Formula	Case	Functional	Remark	Result
clean Mo(110)	reaction HBpin → C6H12BO2* + H* (by C-H scission; HBpin = pinacolborane), surface cell area 1.12 nm²	RPBE//r2SCAN+rVV10	not checked against measurements	reaction energy from the separated reactants to the adsorbed products, with the surface annealed -0.43 eV
clean W(110)	reaction [S]* + HfCp2Cl2 → Cl* + [S]Hf(C5H5)2Cl* (HfCp2Cl2 = dichlorobis(cyclopentadienyl)hafnium) at a full inhibitor layer of butanethiol (bound by BuSH → C4H9* + S* + ½ H2; 2.7 per nm²), surface cell area 1.48 nm²	rev-vdW-DF2//r2SCAN+rVV10	not checked against measurements; the separated products may be too high	E(separated products) − E(separated reactants) 3.84 eV
reaction SiC* → C* + Si* on Ru/Si-terminated CsCl-type RuSi(110)	-	r2SCAN+rVV10//rev-vdW-DF2	not checked against measurements	reaction energy with each species adsorbed separately 0.17 eV
otherwise clean Si(001)-2×1 with one Ge atom substituted at the nearest equivalent top-layer site that is not bonded to the site	reaction PH2* → PH* + H* (decomposition of an adsorbed fragment; the group's H moves to a surface Si atom that is two bonds from its site, and its P atom bonds to a surface Ge atom that is two bonds from its site) at the two atoms of one dimer (Si-PH2 and Si-H), 2.36 nm² supercell	r2SCAN+rVV10	not checked against measurements; a bare dimer is flat rather than buckled in some state; its electronic state is in doubt	reaction energy (negative = exothermic) -0.09 eV